DFT results

non-crystalline InGaZnO$_4$, Ga atom (bonded to 4 O; to 5 O without the defect; 1.09 Å from the defect) at an O vacancy (charge 0; the missing O was bonded to 2 Ga and 1 Zn; nearest metals Ga at 1.1 Å, Zn at 2.1 Å, Ga at 2.8 Å, Ga at 3.0 Å and Ga at 3.2 Å) by DFT-r2SCAN (remark: not checked against measurements; a learned potential made the glass; with the core hole its sign may differ) → initial-state Ga 1s core-level binding energy shift relative to the Ga average in the defect-free film 0.56 eV, Ga 1s binding energy shift without final-state effects, relative to the same atom in the absence of the defect 0.24 eV
non-crystalline Ga$_2$O$_3$, Ga atom (bonded to 5 O; 2.65 Å from the defect) at interstitial H (charge +1; as a hydroxyl; nearest metals Ga at 2.4 Å, Ga at 2.5 Å, Ga at 2.6 Å, Ga at 2.6 Å and Ga at 2.7 Å) by DFT-r2SCAN (remark: not checked against measurements; a learned potential made the glass; without the cell's charged background, about 0.2 eV higher per unit of positive charge; with the core hole its sign may differ) → initial-state Ga 1s core-level binding energy shift relative to the Ga average in the defect-free film 0.06 eV, Ga 1s binding energy shift without final-state effects, relative to the same atom in the absence of the defect 0.05 eV
amorphous GaZnO_x (Ga/Zn = 5/1), Ga atom (bonded to 5 O; 3.93 Å from the defect) at an O vacancy (charge +2; the missing O was bonded to 3 Ga and 1 Zn; nearest metals Ga at 1.9 Å, Zn at 2.4 Å, Ga at 2.4 Å, Ga at 2.5 Å and Ga at 3.2 Å) by DFT-r2SCAN (remark: not checked against measurements; a learned potential made the glass; without the cell's charged background, about 0.2 eV higher per unit of positive charge; with the core hole its sign may differ) → initial-state Ga 1s core-level binding energy shift relative to the Ga average in the defect-free film -0.03 eV, Ga 1s binding energy shift without final-state effects, relative to the same atom in the absence of the defect 0.02 eV
amorphous InGaO_x (In/Ga = 1/5), Ga atom (bonded to 5 O; 3.41 Å from the defect) at an O vacancy holding one H (charge -1; as H on metal; the missing O was bonded to 3 Ga; nearest metals Ga at 1.6 Å, In at 1.8 Å, Ga at 2.1 Å, Ga at 3.1 Å and Ga at 3.4 Å) by DFT-r2SCAN (remark: not checked against measurements; a learned potential made the glass; metals trap two of the electrons, and in HSE06 such forms are almost never as stable as charge +1; without the cell's charged background, about 0.2 eV higher per unit of positive charge; with the core hole its sign may differ) → initial-state Ga 1s core-level binding energy shift relative to the Ga average in the defect-free film 0.17 eV, Ga 1s binding energy shift without final-state effects, relative to the same atom in the absence of the defect -0.18 eV